DFT results

According to r2SCAN, HfTiZn4 intermetallic in Pmmm has a quadrupole coupling size (Ti) of 34.4 MHz and a highest NQR line (Ti) of 7.37 MHz.
According to r2SCAN, ScNiSn2 intermetallic in Cmcm has a states at the Fermi level of 0.44 per eV per atom.
According to r2SCAN, Cu4Te3S in Pmn21 has a mean Bader charge (Cu) of 0.33 e, a mean Bader charge (Te) of -0.19 e and a mean Bader charge (S) of -0.75 e.
At the r2SCAN level, Sc3Mg3PdPt2 in P-62m shows a volume of 19 Å³ per atom.